First-principles data

According to r2SCAN+SOC, In3Se (Imm2) has a density of states within about 0.2 eV of the Fermi level of 0.313 states/eV per atom and a mean Fermi velocity of 9.152 10⁵ m/s.
According to PBEsol, tetragonal Ru5Pt4Mn (P4/mmm, No. 123) (in the Fe5Pt4Mn lattice) has a density of states within about 0.2 eV of the Fermi level of 1.228 states/eV per atom.
At the r2SCAN level, rhombohedral Rh2Cu2Zn (R-3m, No. 166) shows a density of states within about 0.2 eV of the Fermi level of 0.774 states/eV per atom.
According to AM05+U, infinite-layer LaNiO2 has a density of states within about 0.2 eV of the Fermi level of 0.314 states/eV per atom and a mean Fermi velocity of 4.871 10⁵ m/s.
At the HSE06 level, cubic BaCuZn3 (Pm-3m, No. 221) shows a density of states within about 0.2 eV of the Fermi level of 0.519 states/eV per atom, a shear modulus (Hill average) of 24.34 GPa, a Young's modulus (Hill average) of 61.54 GPa, an elastic constant C11 of 115.4 GPa, an elastic constant C12 of 7.61 GPa and an elastic constant C44 of 13.35 GPa.
At the PBEsol level, tetragonal In2Au4SbP (I4/mmm, No. 139) (remark: doubtful) shows a density of states within about 0.2 eV of the Fermi level of 0.459 states/eV per atom.
According to TM, hexagonal Ti4SnC2Se (P-6m2, No. 187) has a density of states within about 0.2 eV of the Fermi level of 0.432 states/eV per atom.
According to OFR2, monoclinic NbPd2CoSi4 (Pm, No. 6) has a density of states within about 0.2 eV of the Fermi level of 0.372 states/eV per atom.
According to HSE06, beta-diniobium carbide (+1.12% [11-20]/[1-100] shear strain) has a density of states within about 0.2 eV of the Fermi level of 0.295 states/eV per atom.
At the HSE03 level, Cr3Au (Pm-3n) (on the lattice of V3Au) shows a density of states within about 0.2 eV of the Fermi level of 0.335 states/eV per atom and a largest spin moment on one atom of 2.794 μB.
According to PBEsol, tetragonal Sc4FeZn (P4/mmm, No. 123) (in the Ti4FeZn lattice) has a density of states within about 0.2 eV of the Fermi level of 1.205 states/eV per atom.
According to LDA, monoclinic Hf4Co3Au (Pm, No. 6) (in the Hf4Pt3Au lattice) has a density of states within about 0.2 eV of the Fermi level of 0.840 states/eV per atom.